First-principles data

Within rigid-ion Morse (force field), LiNbO3-type ZnGeO3 (R3c) (+2% biaxial strain in the (10-10) plane) is found to have an E(ε) − E(0) of 10.03 meV per atom and a mean in-plane stress (negative in compression) of 8.224 GPa.
BaSb2 (P21/m, monoclinic) (uniaxial [001] strain of -1.2%) was studied in PET-MAD-S 1.6 (machine-learned potential) (remark: doubtful: it relaxed to a cell whose proportions differ from the given one's by over 8%), where its E(ε) − E(0) equals 0.286 meV per atom and its applied uniaxial stress (σ > 0 for tension) equals -0.231 GPa.
Within SevenNet-0 (machine-learned potential), ordered In0.5Al0.5Sb (P3m1, trigonal) (-1.2% isotropic strain within the (0001) plane) is found to have an E(ε) − E(0) of 1.911 meV per atom and a mean in-plane stress (negative in compression) of -0.761 GPa.
TaW (Cmmm, orthorhombic) (-1.2% isotropic strain within the (100) plane) was studied in CHGNet 0.3.0 (machine-learned potential), where its E(ε) − E(0) equals 2.372 meV per atom and its mean in-plane stress (negative in compression) equals -1.920 GPa.
TiTaRu2 (P4/mmm, tetragonal) (sheared by +1.5% between the [100] and [001] axes) was studied in PET-MAD-S 1.6 (machine-learned potential), where its E(ε) − E(0) equals 0.962 meV per atom and its shear component of the stress tensor equals 1.315 GPa.
ZrSSe (P3m1) (+2.4% uniaxial strain along [11-20], other dimensions held) was studied in PET-OMAD-S+D3(BJ) (machine-learned potential), where its E(ε) − E(0) equals 4.475 meV per atom and its applied uniaxial stress (σ > 0 for tension) equals 2.765 GPa.
Within WC, ordered Sn0.5Si0.5O2 (I-4, tetragonal) (+1% isotropic strain within the (110) plane) is found to have an E(ε) − E(0) of 0.304 meV per atom and a mean in-plane stress (negative in compression) of 0.408 GPa.
zinc-blende CdSe (F-43m, cubic) (+0.75% isotropic strain within the (111) plane) was studied in PBE+D4, where its E(ε) − E(0) equals 0.811 meV per atom and its mean in-plane stress (negative in compression) equals 0.598 GPa.